Task: estimate the r2SCAN+rVV10 result for Mo-substitutional Mg in freestanding ML 2H-MoSe₂ (remark: a lower bound, as the guest's own compounds aren't counted; not checked against measurements).
Answer: neutral defect formation energy under Mo-rich conditions, with μ_Mg referenced to hcp Mg 2.87 eV and neutral defect formation energy under Se-rich conditions, with μ_Mg referenced to hcp Mg 0.83 eV

Task: estimate the r2SCAN+rVV10 result for Te-substitutional Pb in freestanding ML 2H-MoTe₂ (remark: a lower bound, as the guest's own compounds aren't counted; not checked against measurements).
Answer: neutral dopant formation energy in Mo-rich conditions with fcc Pb as the dopant reference 1.71 eV and neutral dopant formation energy in Te-rich conditions with fcc Pb as the dopant reference 2.04 eV